DFT results

Formula & Space group & Theory & a-axis length [Å] & Lattice parameter c [Å] \\
\hline
VCr$_{4}$P$_{3}$ & No. 140 & DFT-PBE & 8.895 & 4.684 \\